Computed values

- ZnMg4O5 (100) (C2/m, monoclinic), t_film = 4.3 Å: WC ionization energy 4.13 eV
- ZnNaP (P4/nmm, tetragonal): PBE+D3 computed smallest direct gap 1.206 eV
- Pt4Pd4Te15S (P3m1): PW91 density of states within about 0.4 eV of the Fermi level 0.440 states/eV per atom
- Hg4CdS5 (100) (Imm2, orthorhombic), t_film = 6.2 Å: DFT (r2SCAN) surface energy 0.32 J/m2
- Sc5InYN7 (Cm, monoclinic): BLYP mean electron mass 0.34 m_e
- LaB12 (Fm-3m), (001) surface, 3.8 Å film: PBE+rVV10L density of states within about 0.2 eV of the Fermi level 0.200 states/eV per atom
- In4CdMgO8 (F-43m, cubic): HSE03 computed widest gap near the Fermi level 2.742 eV, computed gap between filled and empty levels 2.742 eV
- ZnTe (110), t_film = 6.6 Å: PET-MAD-S 1.6+D3(BJ) (machine-learned potential) surface energy 0.51 J/m2; vs experimental value: surface energy 0.56 J/m² ((110) face, fracture energy, fracture experiments)
- YLaO3 (R32, rhombohedral), Sr_Y center, 1-in-6 replacement: hybrid DFT (HSE06) computed widest gap near the Fermi level 5.206 eV, computed gap between filled and empty levels 0.000 eV, net spin moment of the cell 1 μB, largest spin moment on one atom 0.177 μB
- NbCuO3 (11-20) (R-3c, rhombohedral), t_film = 7.7 Å: DFT-PBEsol mean distance to the nearest neighbour 1.871 Å, distance between the film's outermost nuclei 7.588 Å, shortest distance between two atoms 1.797 Å
- Mo2Ti (010) (P21/m, monoclinic), t_film = 4.4 Å: EAM (force field) surface energy 1.89 J/m2
- NbTaAsP (010) (Imm2, orthorhombic), t_film = 3.4 Å: optB88-vdW ionization energy 5.14 eV
- NbSiC2 (P63mc, hexagonal), Ta_Nb center, 1-in-8 replacement: DFT-PBE density of states within about 0.4 eV of the Fermi level 0.373 states/eV per atom
- BiSbSeTe2 (R3m), sheet, 3 layers: DFT (LDA) (remark: doubtful) ionization energy 4.67 eV
- InSc5N6 (100) (C2/m, monoclinic), t_film = 9.5 Å: DFT-PBEsol surface energy 2.78 J/m2
- Pd2Au3Ag (C2/m): DFT (r2SCAN) volume 16.6 Å³/atom
- PbBaS2 (R-3m, rhombohedral): DFT-PBEsol (remark: doubtful) hole mass (harmonic mean over directions) 0.358 m_e
- ZrHfS4 (C2/m, monoclinic), isolated sheet, 2L: hybrid DFT (HSE06) computed band gap 1.85 eV
- I-WCu2S4 (I-42m, tetragonal), isolated sheet, 3L: DFT (LDA) hole mass (harmonic mean over directions) 2.936 m_e
- NaNO2 (Imm2), (100) surface, 5.3 Å film: PBE+D2 ionization energy 5.25 eV
- Ni2InBi (Pmn21), (100) surface, 4.1 Å film: DFT (r2SCAN) density of states within about 0.2 eV of the Fermi level 0.736 states/eV per atom
- GaSb, Pb_Ga center, 1-in-16 replacement: PET-MAD-S 1.6+D3(BJ) (machine-learned potential) substitution energy 1.10 eV
- Al6Cu2Mo2Ta (Cm, monoclinic), V_Al[0] center (next to 6 Al, 2 Cu, 3 Mo and 1 Ta), 33 atoms/cell: AM05 density of states within about 0.4 eV of the Fermi level 0.509 states/eV per atom
- roquesite (InCuS2), (110) slab, t_film = 5.8 Å: HSE03 computed smallest direct gap 1.828 eV; vs experimental value: bulk InCuS2 (chalcopyrite, I-42d): band gap 1.5 eV